DFT results

r2SCAN meta-GGA predicts that the neutral In vacancy (VIn) in InY3C in #221 (35-atom host supercell, chemical potentials taken from the elemental phases) has a defect formation energy of 4.3 eV.

PET-OMat-S+D3(BJ) (machine-learned potential) gives the neutral S vacancy (VS) (site 3 of 3) in SnZrS3Se in #156 (24-atom host supercell, chemical potentials taken from the elemental phases) a defect formation energy of 1.9 eV.

SevenNet-0 (machine-learned potential) gives the neutral Ti vacancy (VTi) in TiZrHf2N4 in #10 (32-atom host supercell, chemical potentials taken from the elemental phases) a defect formation energy of 2.5 eV.

PET-OMat-S (machine-learned potential) gives the neutral Ni vacancy (VNi) in GaNiS2Br2 in #25 (24-atom host supercell, chemical potentials taken from the elemental phases) (remark: doubtful: it includes the strain energy of another functional's geometry) a defect formation energy of 2.2 eV.

DFT (PBEsol) gives a neutral Al-on-Ga antisite (AlGa) in Ga2InAlP4 in #121 (32-atom host supercell, chemical potentials taken from the elemental phases) a defect formation energy of -0.4 eV.

PBE+D3(BJ) predicts that a neutral Ta-on-W antisite (TaW) in WTaS2Se2 in #156 (24-atom host supercell, chemical potentials taken from the elemental phases) has a defect formation energy of -0.8 eV.

MACE-MPA-0 (machine-learned potential) predicts that the neutral O vacancy (VO) (next to 2 Ge and 1 Sn) in SnGe2SiO8 in #3 (24-atom host supercell, chemical potentials taken from the elemental phases) has a defect formation energy of 4.3 eV.

DFT-LDA gives a neutral N vacancy (site 4 of 4) in GeSi2N4 in P21/m (28-atom cell, from the pure elements) (remark: doubtful: it includes the strain energy of another functional's geometry) a defect formation energy of 4.9 eV.

r2SCAN meta-GGA predicts that the neutral Mg vacancy (VMg) in β-NaFeO2-type MgSiN2 (32-atom host supercell, chemical potentials taken from the elemental phases) has a defect formation energy of 6.5 eV.

DFT (PBEsol) gives the neutral W vacancy (VW) in ordered W0.4Mo0.6C in #187 (40-atom host supercell, chemical potentials taken from the elemental phases) (remark: doubtful: it includes the strain energy of another functional's geometry) a defect formation energy of 6.3 eV.

PET-OMat-S (machine-learned potential) predicts that the neutral In vacancy (VIn) in AlInB2P4 in #160 (32-atom host supercell, chemical potentials taken from the elemental phases) has a defect formation energy of -0.6 eV.

DFT (PBE) predicts that the neutral Pd vacancy (VPd) (site 1 of 2) in Pd2MoNbSi2 in #31 (24-atom host supercell, chemical potentials taken from the elemental phases) has a defect formation energy of 1.6 eV.

r2SCAN meta-GGA predicts that a neutral H interstitial (H(i)) in Cr3Si-type Mo3Si (Si-rich limit, 32-atom supercell) has a defect formation energy of 1.2 eV.

MACE-MPA-0 (machine-learned potential) gives the neutral I vacancy (VI) (next to 3 Sn) in SnPbBr2I2 in #160 (24-atom host supercell, chemical potentials taken from the elemental phases) (remark: doubtful: it includes the strain energy of another functional's geometry) a defect formation energy of 1.9 eV.

PET-OMat-S (machine-learned potential) predicts that the neutral In vacancy (VIn) in Al2GaInN4 in #82 (32-atom host supercell, chemical potentials taken from the elemental phases) has a defect formation energy of 5.3 eV.

SevenNet-l3i5 (machine-learned potential) gives the neutral Ge vacancy (VGe) (site 6 of 7) in ordered Ge0.7Si0.3 in #8 (Si-rich limit, 30-atom supercell) a defect formation energy of 2.0 eV.

MACE-MPA-0 (machine-learned potential) gives the neutral Ag vacancy (VAg) in AgCu3Br4 in #111 (32-atom supercell, -2% in-plane biaxial strain, (001)-oriented in the ordered crystal's frame, pure-element reservoirs) a defect formation energy of -0.6 eV.

SevenNet-l3i5 (machine-learned potential) predicts that the neutral N vacancy (VN) (site 1 of 2) in beta-Si3N4 in #176 (Si-rich limit, 28-atom supercell) has a defect formation energy of 3.1 eV.

DFT-LDA gives a neutral O interstitial in Sn3GeTe4 in R3m (32-atom cell, from the pure elements) (remark: doubtful: it includes the strain energy of another functional's geometry) a defect formation energy of -1.4 eV.

SevenNet-0 (machine-learned potential) predicts that the neutral Ni vacancy (VNi) in NiCoFe in #107 (27-atom host supercell, chemical potentials taken from the elemental phases) (remark: doubtful: it relaxed to a cell whose proportions differ from the given one's by over 8%) has a defect formation energy of 1.0 eV.

optB88-vdW gives a neutral Pt vacancy (site 2 of 3) in Pt3SSe5 in P3m1 (36-atom cell, from the pure elements) (remark: doubtful: it includes the strain energy of another functional's geometry) a defect formation energy of 2.2 eV.

PET-OMAD-S (machine-learned potential) gives the neutral Cu vacancy (VCu) in L11 CuPt in #166 (Pt-rich limit, 32-atom supercell) a defect formation energy of 0.9 eV.

PBE+D3(BJ) gives the neutral Ge vacancy (VGe) (site 3 of 3) in SnGe3Si2N8 in #6 (28-atom host supercell, chemical potentials taken from the elemental phases) (remark: doubtful: it includes the strain energy of another functional's geometry) a defect formation energy of 7.7 eV.

PET-OMat-S (machine-learned potential) gives a neutral Al-on-Co antisite (AlCo) in Al4NiCoRh2 in #123 (32-atom host supercell, chemical potentials taken from the elemental phases) a defect formation energy of 1.4 eV.

PW91 gives the neutral Ta vacancy (VTa) (site 1 of 2) in ordered Ta0.5Nb0.5N in #8 (24-atom host supercell, chemical potentials taken from the elemental phases) (remark: doubtful: it includes the strain energy of another functional's geometry) a defect formation energy of 3.1 eV.

DFT (PBEsol) gives a neutral Li interstitial in GaAlO3 in R3c (40-atom cell, from the pure elements) a defect formation energy of 1.8 eV.

LAK predicts that neutral interstitial Si (Si(i)) in 6H-SiC (C-rich limit, 48-atom supercell) (remark: doubtful: it includes the strain energy of another functional's geometry) has a defect formation energy of 11.4 eV.

r2SCAN meta-GGA gives the neutral Pt vacancy (VPt) in C15 Pt2Na (Pt-rich limit, 24-atom supercell) a defect formation energy of 1.9 eV.

DFT (PBEsol) predicts that the neutral Si vacancy (VSi) (site 2 of 4) in TaTiSi4 in #38 (30-atom host supercell, chemical potentials taken from the elemental phases) has a defect formation energy of -0.2 eV.

DFT-LDA predicts that the neutral N vacancy (VN) in Ge2SiN4 in #122 (28-atom host supercell, chemical potentials taken from the elemental phases) (remark: doubtful: it includes the strain energy of another functional's geometry) has a defect formation energy of 3.9 eV.

LAK predicts that the neutral P vacancy (VP) (site 3 of 3) in B6P5N in #8 (36-atom host supercell, chemical potentials taken from the elemental phases) (remark: doubtful: it includes the strain energy of another functional's geometry) has a defect formation energy of 5.0 eV.

r2SCAN meta-GGA predicts that a neutral Te vacancy in CuBiOTe in P4/nmm (32-atom cell, from the pure elements) (remark: doubtful: it includes the strain energy of another functional's geometry) has a defect formation energy of 2.2 eV.